Compound  Case  Method  Remark  Result
initially bare (110)-oriented rutile TiO2 after a surface uptake of 2.6 × 10¹⁴ HCl/cm²  reaction HCl(g) → HCl(surface, split or whole), simulation cell with a 1.15 nm² cross-section parallel to the surface  HSE06//r2SCAN+rVV10  not checked against measurements; sensitive to the slab's thickness  mean energy of reaction for building up this coverage from zero -1.05 eV; mean differential reaction energy over the coverage step from 1.7 per nm² to this coverage -0.80 eV
initially bare Al(110), after adsorbing 6.7 F per nm²  reaction HF(g) → F(surface) + 1/2 H2(g), 0.90 nm² cell  RPBE//r2SCAN+rVV10  r2SCAN+rVV10 missed its lab check; a rebuilt layer, which a real surface needn't reach  mean energy of reaction for building up this coverage from zero -1.55 eV
initially bare monoclinic ZrO2(-111), after replacing 3.0 O per nm² by 2 F each  reaction O(surface) + F2(g) → 2 F(surface) + 1/2 O2(g), 1.33 nm² cell  r2SCAN+rVV10  not checked against measurements  mean energy of reaction for building up this coverage from zero -5.50 eV
4H-SiC(0001), with one H on each top Si atom, after adsorbing 4.1 H per nm²  reaction H(g) → H(surface), simulation cell with a 0.98 nm² cross-section parallel to the surface  RPBE//r2SCAN+rVV10  r2SCAN+rVV10 missed its lab check on metals; a rebuilt layer, which a real surface needn't reach; on the hexagonally stacked one of this polytype's two terraces  mean energy of reaction for building up this coverage from zero -1.90 eV
surface of amorphous HfO2, initially clean, on which O atoms at an areal density of 5.0 nm⁻² have each been replaced with 2 F  reaction O(surface) + F2(g) → 2 F(surface) + 1/2 O2(g), simulation cell with a 1.20 nm² cross-section parallel to the surface  r2SCAN+rVV10  not checked against measurements; a rebuilt layer, which a real surface needn't reach; one patch of a glass that a learned potential made  mean energy of reaction for building up this coverage from zero -5.31 eV
initially unpassivated ruthenium (0001) surface with oxygen adsorbed to an areal density of 5.3 atoms/nm²  reaction H2O(g) → O(surface) + H2(g), simulation cell with a 0.76 nm² cross-section parallel to the surface  r2SCAN+rVV10  this method missed its lab check  mean energy of reaction for building up this coverage from zero -0.61 eV
initially clean amorphous InGaZnO4 with 0.9 O atoms per nm² replaced by S  reaction O(surface) + 1/2 S2(g) → S(surface) + 1/2 O2(g), simulation cell with a 1.16 nm² cross-section parallel to the surface  RPBE//r2SCAN+rVV10  not checked against measurements; one patch of a glass that a learned potential made  mean energy of reaction for building up this coverage from zero 0.23 eV
initially bare amorphous Al2O3, after adsorbing 0.9 HCl per nm²  reaction HCl(g) → HCl(surface, split or whole), 1.11 nm² cell  RPA@PBEsol//r2SCAN+rVV10  not checked against measurements; a rebuilt layer, which a real surface needn't reach; one patch of a glass that a learned potential made  mean energy of reaction for building up this coverage from zero -2.36 eV
initially unpassivated copper (100) surface with nitrogen adsorbed to an areal density of 15.8 atoms/nm²  reaction NH3(g) → N(surface) + 3/2 H2(g), simulation cell with a 1.01 nm² cross-section parallel to the surface  rev-vdW-DF2//r2SCAN+rVV10  r2SCAN+rVV10 missed its lab check; a rebuilt layer, which a real surface needn't reach  mean energy of reaction for building up this coverage from zero 1.70 eV
partially Br-substituted Si(110):H (one H per top Si atom, 9.6 H nm⁻² exchanged for Br)  reaction H(surface) + HBr(g) → Br(surface) + H2(g), simulation cell with a 1.25 nm² cross-section parallel to the surface  r2SCAN+rVV10  this method missed its lab check on metals; a rebuilt layer, which a real surface needn't reach  mean energy of reaction for building up this coverage from zero -0.64 eV; mean differential reaction energy over the coverage step from 7.2 per nm² to this coverage -0.40 eV
hydroxylated α-cristobalite SiO2(101) with 4.9 single silanols per nm², after adsorption of 2.5 HF per nm²  reaction HF(g) → HF(surface, split or whole), simulation cell with a 1.63 nm² cross-section parallel to the surface  RPA@PBEsol//r2SCAN+rVV10  not checked against measurements  mean energy of reaction for building up this coverage from zero -0.95 eV
NiSi(010) (Pnma, b < a and b < c) with 3.5 Br atoms per nm² adsorbed on the clean surface  reaction HBr(g) → Br(surface) + 1/2 H2(g), simulation cell with a 1.13 nm² cross-section parallel to the surface  rev-vdW-DF2//r2SCAN+rVV10  not checked against measurements; a rebuilt layer, which a real surface needn't reach; the starting surface has a lower form  mean energy of reaction for building up this coverage from zero -1.42 eV
HF/fluorinated In2O3(111) (bixbyite, 0.6 HF per nm² adsorbed on a surface with 3.4 bridging F per nm²)  reaction HF(g) → HF(surface, split or whole), simulation cell with a 1.78 nm² cross-section parallel to the surface  RPBE//r2SCAN+rVV10  not checked against measurements  mean energy of reaction for building up this coverage from zero -0.67 eV
HCl/hydroxylated β-Ga2O3(010) (HCl coverage 4.4 nm⁻², initial terminal OH 5.8 nm⁻², initial bridging OH 5.8 nm⁻²)  reaction HCl(g) → HCl(surface, split or whole), simulation cell with a 1.37 nm² cross-section parallel to the surface  rev-vdW-DF2//r2SCAN+rVV10  not checked against measurements  mean energy of reaction for building up this coverage from zero -1.09 eV; mean differential reaction energy over the coverage step from 2.9 per nm² to this coverage -0.75 eV
initially unpassivated tungsten (110) surface with chlorine adsorbed to an areal density of 1.2 atoms/nm²  reaction HCl(g) → Cl(surface) + 1/2 H2(g), simulation cell with a 0.85 nm² cross-section parallel to the surface  rev-vdW-DF2//r2SCAN+rVV10  r2SCAN+rVV10 missed its lab check  mean energy of reaction for building up this coverage from zero -1.96 eV
initially unpassivated iridium (111) surface with nitrogen adsorbed to an areal density of 1.3 atoms/nm²  reaction N(g) → N(surface), simulation cell with a 0.76 nm² cross-section parallel to the surface  rev-vdW-DF2//r2SCAN+rVV10  r2SCAN+rVV10 missed its lab check  mean energy of reaction for building up this coverage from zero -5.44 eV
initially bare Ag(111), after adsorbing 3.5 Cl per nm²  reaction HCl(g) → Cl(surface) + 1/2 H2(g), 0.86 nm² cell  rev-vdW-DF2//r2SCAN+rVV10  r2SCAN+rVV10 missed its lab check  mean energy of reaction for building up this coverage from zero -0.81 eV
initially unpassivated molybdenum (110) surface with fluorine adsorbed to an areal density of 14.3 atoms/nm²  reaction HF(g) → F(surface) + 1/2 H2(g), simulation cell with a 0.84 nm² cross-section parallel to the surface  RPBE//r2SCAN+rVV10  r2SCAN+rVV10 missed its lab check  mean energy of reaction for building up this coverage from zero -0.83 eV
O-covered diamond(100) at 1.0 O atoms/nm², starting from the clean (2×1) symmetric-dimer surface  reaction 1/2 O2(g) → O(surface), simulation cell with a 1.01 nm² cross-section parallel to the surface  r2SCAN+rVV10  this method missed its lab check on metals; r2SCAN+rVV10's magnetism here may be an artefact  mean energy of reaction for building up this coverage from zero -2.26 eV
initially clean TiN(100) after adsorption of 1.4 F atoms per nm²  reaction 1/2 F2(g) → F(surface), simulation cell with a 0.71 nm² cross-section parallel to the surface  rev-vdW-DF2//r2SCAN+rVV10  not checked against measurements  mean energy of reaction for building up this coverage from zero -4.33 eV
initially bare AlN(10-10), after replacing 4.3 N per nm² by 3 F each  reaction N(surface) + 3 HF(g) → 3 F(surface) + NH3(g), 0.93 nm² cell  HSE06//r2SCAN+rVV10  not checked against measurements; a rebuilt layer, which a real surface needn't reach  mean energy of reaction for building up this coverage from zero -5.26 eV; mean differential reaction energy over the coverage step from 3.2 per nm² to this coverage -3.87 eV
NH2/NH-bearing a-Si3N4 in a rearranged geometry after 0.9 NH2 → Cl substitutions per nm²  reaction NH2(surface) + 1/2 Cl2(g) → Cl(surface) + 1/2 N2(g) + H2(g), simulation cell with a 1.16 nm² cross-section parallel to the surface  HSE06//r2SCAN+rVV10  not checked against measurements; its edge-sharing tetrahedra may be unusually reactive; one patch of a glass that a learned potential made  mean energy of reaction for building up this coverage from zero -0.43 eV
initially clean NiAl(110) after adsorption of 4.3 Br atoms per nm²  reaction Br(g) → Br(surface), simulation cell with a 0.92 nm² cross-section parallel to the surface  rev-vdW-DF2//r2SCAN+rVV10  r2SCAN+rVV10 missed its lab check  mean energy of reaction for building up this coverage from zero -2.94 eV
fluorinated (111) face of MgO with 13.1 bridging fluorine atoms per square nanometer, after exchange of 4.4 oxygen atoms per square nanometer for 2 F each  reaction O(surface) + 2 HF(g) → 2 F(surface) + H2O(g), simulation cell with a 0.92 nm² cross-section parallel to the surface  RPBE//r2SCAN+rVV10  not checked against measurements; a rebuilt layer, which a real surface needn't reach  mean energy of reaction for building up this coverage from zero -1.65 eV; mean differential reaction energy over the coverage step from 3.3 per nm² to this coverage -2.44 eV